Calculated properties

r²SCAN gives Sc8Ta (I4/mmm) an intraband plasma frequency of 1.41 eV, an rms band velocity at the Fermi level of 1.26 ×10⁵ m/s, an interconnect figure of merit ρλ of 34.9 ×10⁻¹⁶ Ω m², a plasma frequency along the direction where it is lowest of 1.32 eV, a plasma frequency along the direction where it is highest of 1.59 eV and a ρλ along the most favorable axis of 28.6 ×10⁻¹⁶ Ω m².
r²SCAN predicts that LiAcPu2N4 (Cmcm) has a calculated energy gap E_g in the insulating spin channel of 1.52 eV.
r²SCAN+U+rVV10 predicts that Mo₂O₅ (No. 59) has a stiffness coefficient c44 of 50.8 GPa, a stiffness coefficient c55 of 45.4 GPa and a stiffness coefficient c66 of 23.6 GPa.
HSE gives Cd(HF₂)₂ (No. 70) a calculated smallest direct gap of 7.24 eV and a calculated band-gap energy (incl. SOC) of 7.13 eV.
r²SCAN predicts that Ca₂Cu₅Ga₅ (No. 47) has a nearest-neighbour Cu–Ga distance of 2.48 Å, a shortest Ga–Ga distance of 2.65 Å and a nearest-neighbour Ca–Ga distance of 2.93 Å.
r²SCAN predicts that Mg₃Ni₂Pd (No. 123) has a formation energy of -0.29 eV atom⁻¹.
r²SCAN+U gives MnGa2TeO8 (Cmmm) a mean Bader charge on manganese atoms of 2.06 e, a mean Bader charge on gallium atoms of 2.06 e, a mean Bader charge on tellurium atoms of 3.47 e and a mean Bader charge on oxygen atoms of -1.21 e.
r²SCAN+U gives Ca₂CuRuO₆ (No. 5) a formation energy of -1.95 eV atom⁻¹.
r²SCAN+rVV10 predicts that Y₈PTe₃Se₃ (No. 166) has an unscreened free-electron (Drude) plasma energy of 2.36 eV, a minimum unscreened ħω_p over polarizations of 1.67 eV, a first (lowest) plasmon energy of 15.90 eV, a Q_LSP (−ε′/ε″) at 633 nm of 0.28, a solar absorptance of an opaque sample of 50 % and a visible light transmittance of a 10 nm film of 51 %.
r²SCAN predicts that BaCaF₄ (No. 123) has a magnitude of e²qQ/h at the Ca site of 1.23 MHz, a highest-frequency Ca NQR line of 0.264 MHz, a main component V_zz of the EFG tensor at F of 1.95 ×10²¹ V/m² and a F-site field-gradient asymmetry parameter of 0.91.
r²SCAN+U predicts that LiCd2MoF8 (Cmmm) has a molybdenum site moment of 1.76 μ_B.
HSE predicts that C₂H₁₈MnN₂O₁₂S₂ (No. 2) has a calculated energy gap of 5.96 eV.